Calculated properties

* Ga$_{2}$O$_{3}$ (space group C2/m), β-gallia-type structure, axes b < c < a, β = 104°, in shear on (100) along [001], other stresses relaxed: r²SCAN ΔV/V$_{0}$ at shear strain γ = 1.4% 0.0 %, ΔV/V$_{0}$ at shear strain γ = 3.5% -0.1 %, ΔV/V$_{0}$ at shear strain γ = 7% -0.2 %, ΔV/V$_{0}$ at shear strain γ = 10.5% -0.4 %, ΔV/V$_{0}$ at shear strain γ = 14% -0.5 %, ΔV/V$_{0}$ at shear strain γ = 17.5% -0.6 %
* wurtzite-structure Ga$_{0.75}$Sc$_{0.25}$N with 8.33% of its cation sites occupied by Lu, stress-free, one quasi-random Ga32Sc12Lu4N48 cell, single domain: r²SCAN+rVV10 (remark: this method missed its lab check) piezo coefficient d33 14.3 pm/V, piezo coefficient d31 -5.5 pm/V, piezo coefficient d15 -3.5 pm/V, substrate-clamped piezoelectric response d33,f along c 8.36 pm/V
* a single O adatom on Ta(110): r²SCAN+rVV10 (remark: this method missed its lab check on barriers) E$_{a}$ for hopping along the fast-diffusion direction 0.594 eV
* H-capped silicon (100)-(2×1) surface, one H on each atom of the dimers, reaction Hacac → C5H8O2* (in which the surface's Si-Si bond parts; Hacac = acetylacetone (enol)), 1.18 nm² cell: r²SCAN+rVV10 d$_{TS}$(O–Si) of the bond formed in the reaction 1.82 Å, d$_{TS}$(C–Si) of the bond formed in the reaction 3.05 Å, transition-state distance of the cleaved Si-Si bond 2.94 Å, lower limit on the imaginary-mode wavenumber at the TS 179 1/cm
* gas-phase dissociation SnH2(OMe)2⁻ → SnH(OMe)2 + H⁻: ωB97M-V//ωB97X-D3(BJ) (remark: not checked against measurements) E$_{diss}$ at 0 K 2.71 eV
* reaction Si3H8* + Cl* → SiH3SiH2SiH2* + HCl* on Ni/Si-terminated NiSi(010) (axes b < a < c): harmonic transition-state theory on r²SCAN+rVV10//rev-vdW-DF2 (remark: the same calculation in rev-vdW-DF2 missed its lab check on barriers; an adsorbate has partly split) 200 °C forward rate constant per site at unit coverages, log10(k/s⁻¹) -0.7, 300 °C forward rate constant per site at unit coverages, log10(k/s⁻¹) 1.5, 400 °C forward rate constant per site at unit coverages, log10(k/s⁻¹) 3.1
* a free-standing (10-10) film of 5 cation layers cut from wurtzite (P63mc) GaN, bare: r²SCAN+rVV10 (remark: not checked against measurements; the k-mesh can miss a band edge) depth of the bulk conduction band minimum below the mean vacuum level of the two faces 3.78 eV
* [TeO(C$_{2}$H$_{3}$O$_{2}$)(OH)$_{4}$]- in aqueous media, octahedral, singlet, ligand bound by 1 carboxyl O; ligand, in any protonation state: acetate: ωB97M-V/SMD//B3LYP-D4 with no outer waters Wiberg bond order of the Te–O(carboxyl) bond 0.37, WBI(Te–O$_{oxo}$) 0.93, lowest Te–OH WBI 0.56, max Wiberg BO for Te–hydroxo bonds 0.63
* gas-phase dissociative electron attachment e⁻ + WO(NMe2) → WO + NMe2⁻: PBE0-D3(BJ)//ωB97X-D3(BJ) (remark: not checked against measurements; a ground state's spin is unsure) thermodynamic energy threshold E$_{thr}$ at 0 K 3.31 eV
* perovskite SrTiO3 with 4 Ca for Sr in 8 formula units, one quasi-random cell, (001) film clamped to the lattice of SrMoO3, space group Pm, pseudocubic axes a ≤ b: r²SCAN+rVV10 (remark: this method missed its lab check; the perovskite cell's tilts and polarity may come from its cation order; for one orientation of the dopants; the cell is polar, so this may be a frozen ferroelectric's response; r2SCAN+rVV10 missed a lab check of how strain shifts anatase's soft mode; omits the quantum motion that keeps real SrTiO3 non-polar) frequency of the soft mode polarized along a 170 1/cm, soft-mode frequency ω$_{s}$ in the b direction 71 1/cm, frequency of the c-polarised soft phonon 108 1/cm, fraction of the a-axis ionic permittivity due to the soft mode 0.11, proportion of the ionic dielectric response along b arising from the soft phonon 0.44, fraction of the c-axis ionic permittivity due to the soft mode 0.17
* the aqueous oxidation of the Si-H bond of Si(SiH3)3-H (a cluster model of silicon) by H2O2 with HCl, 3 further explicit waters, etchant at 1 mol/L, its parts already together, one-step oxidation: LC-ωPBE-D3(BJ)/SMD//B3LYP-D4 (remark: this method missed its lab check; the change with temperature is unreliable) decadic logarithm of the Eyring–Polanyi rate per bond in s⁻¹ at 80 °C with the pre-formed etchant complex at 1 mol dm⁻³ -12.1
* sp²-bonded a-BN, reaction B-N + NH3 → B-NH2 + H-N of one molecule with one B-N bond, at one 1.46 Å bond picked as typical, with the attacked B bonded to 3 N, and the leaving N to 3 B at angles of 106° and 128° to the bond: rev-vdW-DF2 on r²SCAN+rVV10 geometries (remark: barely checked against measurements; the glass is a bond-switching model; other bonds change too; probably about 0.2 eV too low, to judge by coupled cluster on molecules; the highest of 2 saddles) transition state energy E$_{TS}$ (referenced to the free gas and pristine glass) 1.68 eV
* CuInPt$_{2}$ (space group P4/mmm): RPBE + Boltzmann transport with electron-phonon scattering (remark: the same calculation in r2SCAN missed its lab check on Hall coefficients for a constant mean free path) weak-field ordinary Hall coefficient at 295 K with the magnetic field along the a axis 2.66 ×10⁻¹⁰ m³/C, low-field ordinary R$_{H}$ (295 K, H ∥ c) 8.64 ×10⁻¹⁰ m³/C, direction-averaged initial slope dρ_H/dB of the ordinary Hall resistivity at 295 K (negative if electron-like) 4.66 ×10⁻¹⁰ m³/C, μ$_{Hall}$ (295 K, e-ph scattering only, from direction-averaged quantities) 52 cm² V⁻¹ s⁻¹
* GaP (space group F-43m), Mn on Ga's site at the intrinsic stacking fault on (111), charge -1, relative to its site in the bulk on the polar fault's lower-energy side: HSE06 on r²SCAN geometries (VASP) (remark: not checked against measurements; uncertain by about 0.005 eV from the potential step across the fault) site energy at 0.4 Å from the fault center toward the cation face (hexagonal stacking) -0.034 eV, site energy at 2.8 Å from the fault center toward the anion face (hexagonal stacking) -0.026 eV
* gas-phase fragmentation of the rearranged WH$_{2}$F$_{4}$⁺ cation to H⁺ and neutral WHF$_{4}$: ωB97M-V//ωB97X-D3(BJ) (remark: not checked against measurements) E$_{diss}$ at 0 K 6.71 eV
* H/Si(001)-(2×1) with one subsurface Sn atom under the active site, reaction H* + H* → H2(g) (recombinative desorption) at the two atoms of one dimer (Si-H and Si-H), 2.36 nm² cell: r²SCAN+rVV10 zero-point energy difference between transition state and initial state -0.10 eV, ΔZPE of reaction (to separated products) -0.16 eV
* CH$_{3}$C(O)CHC(CH$_{2}$)O(ads) on Si-precovered Ru(0001) with an Si areal density of 15.7 × 10^14 cm⁻², 1.59 nm² cell: rev-vdW-DF2 (remark: the search may have missed a lower arrangement of the layer) Bader charge on the adsorbate (net) -2.80 e, Δφ on adsorption -0.49 eV, highest harmonic vibrational frequency of the adsorbate 3056 1/cm
* wurtzite OZn (space group P6$_{3}$mc), $\mathrm{Be_{Zn}}$ center, neutral, 1e20 defects/cm³, averaged over directions: PBEsol (partly with r²SCAN force constants) + T-matrix and Boltzmann transport (remark: the same calculation in r2SCAN missed its lab check) phononic thermal conductivity k$_{ph}$ at 200 K 58.7 W m-1 K-1, phononic thermal conductivity k$_{ph}$ at 400 K 27.3 W m-1 K-1, phononic thermal conductivity k$_{ph}$ at 600 K 17.0 W m-1 K-1
* model SiOCH: methylated a-SiO$_{2}$, 2.8 Si-CH$_{3}$ nm⁻², 1.4 OH nm⁻², AlCl3 adsorbed, 1.45 nm² cell: transition-state theory on rev-vdW-DF2//r²SCAN+rVV10 (remark: not checked against measurements; one patch of a glass that a learned potential made; the slab may have a lower form) activation energy of non-dissociative desorption at 250 °C (Arrhenius) 1.12 eV, log10 of the first-order rate constant for molecular desorption in s⁻¹ at 150 °C 3.6, log10 of the first-order rate constant for molecular desorption in s⁻¹ at 250 °C 6.2, log10 of the first-order rate constant for molecular desorption in s⁻¹ at 350 °C 7.9, log10 of the first-order rate constant for molecular desorption in s⁻¹ at 450 °C 9.1
* reaction Co(EtCp)2(g) → Co(s) + 5/3 cyclo[C(CHCH3)CHCHCHCH](g) + 7/6 C2H4(g): ωB97M(2) with measured sublimation enthalpies (remark: the same calculation in ωB97M-V missed its lab check) 298 K reaction enthalpy 3.35 eV
* Pt(111) surface reaction C2(ad) → 2 C(ad): harmonic transition-state theory on optB88-vdW//rev-vdW-DF2 (remark: the same calculation in rev-vdW-DF2 missed its lab check on barriers; no saddle, as the path falls straight to the products) log10 k$_{f}$(200 °C) in s⁻¹ 10.6, log10 k$_{f}$(300 °C) in s⁻¹ 10.9, log10 k$_{f}$(400 °C) in s⁻¹ 11.2, base-10 logarithm of the per-site reverse rate constant in s⁻¹ at 300 °C and unit coverages 0.9
* tetragonal (P42/nmc) HfO$_{2}$ co-doped with 3.12 at.% In and 3.12 at.% Nb (cation basis), stress-free, one quasi-random Hf30InNbO64 cell: r²SCAN+rVV10 average effective coordination number of In 6.0, mean bond length around In 2.175 Å, average effective coordination number of Hf 6.6, mean bond length around Hf 2.136 Å, average effective coordination number of Nb 4.3, mean bond length around Nb 1.922 Å
* Cu(110) slab, initially bare, with Cl surface coverage of 16.7 atoms per square nanometre, reaction Cl(g) → Cl(surface), 0.72 nm² cell: RPBE//r²SCAN+rVV10 (remark: r2SCAN+rVV10 missed its lab check; a rebuilt layer, which a real surface needn't reach) mean differential reaction energy over the range from zero to this coverage -2.41 eV
* Si-C bond breaking by aqueous F⁻ etchant on SiC or SiCO (both represented by the Si(OH)$_{3}$-CH$_{2}$SiH$_{3}$ cluster), 2 further explicit waters, etchant at 1 mol/L, associative path: B3LYP-D4/C-PCM (remark: this method missed its lab check) increase in Gibbs energy at 25 °C across the pair of points setting the barrier in ωB97M-V 144.8 kJ mol⁻¹